DFT results

crystal	symmetry	theory	modulus of rigidity (Hill average) [GPa]	polycrystalline Young's modulus (Hill) [GPa]	single-crystal elastic constant C11 [GPa]	single-crystal elastic constant C12 [GPa]	single-crystal elastic constant C13 [GPa]	single-crystal elastic constant C33 [GPa]
Ni$_3$PtGe$_2$	P3m1	PET-OMat-S (machine-learned potential)	32.03	90.04	243.1	187.3	121.5	163.2